non-crystalline InGaZnO4, O atom (bonded to 1 In and 2 Ga; 3.55 Å from the defect) at interstitial H (charge -1; as a hydroxyl; nearest metals Ga at 2.6 Å, Zn at 2.6 Å, Zn at 2.8 Å, In at 2.9 Å and In at 3.1 Å) | LAK on r2SCAN geometries (remark: such values missed their lab check; a learned potential made the glass; metals trap two of the electrons, and in HSE06 such forms are almost never as stable as charge +1) | ¹⁷O quadrupolar coupling constant C_Q: 5.70 MHz